Crystal  Method  Remark  Result
atomic oxygen on a +3% strained Rh(111) surface  the mean of r2SCAN and BEEF-vdW  -  ΔE_ads(O, θ = 1/4 ML) -2.06 eV; differential O chemisorption energy (1/4 → 1/2 ML) -1.66 eV; O adsorption energy (θ = 1/2 → 1 ML) -1.13 eV; wavenumber of the perpendicular mode of adsorbed O at 1/4 ML 409 1/cm; energy cost of switching the first and second atomic layers with O on the surface 0.00 eV/atom
atomic oxygen on a +2.5% strained Pt(111) surface  PET-MAD (a learned potential)  -  ΔE_ads(O, θ = 1/4 ML) -2.30 eV; differential O chemisorption energy (1/4 → 1/2 ML) -1.70 eV; O adsorption energy (θ = 1/2 → 1 ML) -0.714 eV; wavenumber of the perpendicular mode of adsorbed O at 1/4 ML 424 1/cm
chemisorbed oxygen on Re(0001)  HSE06 (our DFT code, free layers: 2, layers: 4, vacuum ang: 18)  -  ΔE_ads(O, θ = 1/4 ML) -3.72 eV; differential O chemisorption energy (1/4 → 1/2 ML) -3.61 eV
oxygen on Ni(111) at +3% strain  PET-MAD (a learned potential)  -  ΔE_ads(O, θ = 1/4 ML) -3.72 eV; differential O chemisorption energy (1/4 → 1/2 ML) -2.91 eV; O adsorption energy (θ = 1/2 → 1 ML) -1.30 eV; wavenumber of the perpendicular mode of adsorbed O at 1/4 ML 509 1/cm
O on Ir–Os–Ir(111)  the mean of r2SCAN and BEEF-vdW  -  ΔE_ads(O, θ = 1/4 ML) -1.45 eV; differential O chemisorption energy (1/4 → 1/2 ML) -1.12 eV; O adsorption energy (θ = 1/2 → 1 ML) -0.159 eV; ΔWF at 1/4 ML coverage 0.46 eV; wavenumber of the perpendicular mode of adsorbed O at 1/4 ML 493 1/cm; energy cost of switching the first and second atomic layers with O on the surface -0.047 eV/atom
atomic oxygen on a +2% strained Zr(0001) surface  the mean of r2SCAN and BEEF-vdW  -  ΔE_ads(O, θ = 1/4 ML) -6.12 eV; differential O chemisorption energy (1/4 → 1/2 ML) -5.93 eV; O adsorption energy (θ = 1/2 → 1 ML) -5.30 eV; ΔWF at 1/4 ML coverage -0.18 eV; wavenumber of the perpendicular mode of adsorbed O at 1/4 ML 413 1/cm; energy cost of switching the first and second atomic layers with O on the surface 0.00 eV/atom
O adsorbed on monolayer Pd on Au(111) under -3% strain  PET-MAD (a learned potential)  -  ΔE_ads(O, θ = 1/4 ML) -2.31 eV; differential O chemisorption energy (1/4 → 1/2 ML) -1.65 eV; O adsorption energy (θ = 1/2 → 1 ML) -0.394 eV; wavenumber of the perpendicular mode of adsorbed O at 1/4 ML 447 1/cm
oxygen on Nb(110) at +2% strain  the mean of r2SCAN and BEEF-vdW  -  ΔE_ads(O, θ = 1/4 ML) -4.94 eV; differential O chemisorption energy (1/4 → 1/2 ML) -4.66 eV; O adsorption energy (θ = 1/2 → 1 ML) -3.97 eV; ΔWF at 1/4 ML coverage -0.10 eV; wavenumber of the perpendicular mode of adsorbed O at 1/4 ML 458 1/cm; energy cost of switching the first and second atomic layers with O on the surface 0.00 eV/atom
O/Ni/Cu/Ni(111) at +7% strain  r2SCAN (VASP)  -  ΔE_ads(O, θ = 1/4 ML) -3.17 eV; wavenumber of the perpendicular mode of adsorbed O at 1/4 ML 444 1/cm
oxygen on a monolayer of Re on Co on Pd(111) at -4.9% strain  r2SCAN (our DFT code)  -  ΔE_ads(O, θ = 1/4 ML) -3.23 eV; differential O chemisorption energy (1/4 → 1/2 ML) -3.24 eV; O adsorption energy (θ = 1/2 → 1 ML) -2.99 eV; wavenumber of the perpendicular mode of adsorbed O at 1/4 ML 575 1/cm
atomic oxygen on a -2% strained Co(0001) surface  RPA (VASP)  -  ΔE_ads(O, θ = 1/4 ML) -2.76 eV; differential O chemisorption energy (1/4 → 1/2 ML) -1.35 eV; O adsorption energy (θ = 1/2 → 1 ML) -0.186 eV
O on Nb–Pt–Nb(110)  PET-MAD (a learned potential)  -  ΔE_ads(O, θ = 1/4 ML) -6.16 eV; differential O chemisorption energy (1/4 → 1/2 ML) -5.63 eV; O adsorption energy (θ = 1/2 → 1 ML) -5.05 eV; wavenumber of the perpendicular mode of adsorbed O at 1/4 ML 476 1/cm
O adsorbed on monolayer Tc on Ni(111) under +1.5% strain  HSE06 (VASP)  a layer is far from its own lattice  ΔE_ads(O, θ = 1/4 ML) -4.01 eV; differential O chemisorption energy (1/4 → 1/2 ML) -2.07 eV; O adsorption energy (θ = 1/2 → 1 ML) -1.71 eV; ΔWF at 1/4 ML coverage 0.37 eV
O/Li(1 ML)/Ag/Mg(0001) (ε = -1.5%)  PET-MAD (a learned potential)  -  ΔE_ads(O, θ = 1/4 ML) -5.40 eV; differential O chemisorption energy (1/4 → 1/2 ML) -3.66 eV; O adsorption energy (θ = 1/2 → 1 ML) -3.39 eV; wavenumber of the perpendicular mode of adsorbed O at 1/4 ML 258 1/cm
O_ads on Pt(111) covered with one monolayer of Cu  PET-MAD (a learned potential)  -  ΔE_ads(O, θ = 1/4 ML) -3.14 eV; differential O chemisorption energy (1/4 → 1/2 ML) -2.16 eV; O adsorption energy (θ = 1/2 → 1 ML) -0.898 eV; wavenumber of the perpendicular mode of adsorbed O at 1/4 ML 413 1/cm
chemisorbed oxygen on Cu(111)  BEEF-vdW (VASP)  -  ΔE_ads(O, θ = 1/4 ML) -1.40 eV; differential O chemisorption energy (1/4 → 1/2 ML) -0.0895 eV; ΔWF at 1/4 ML coverage 1.07 eV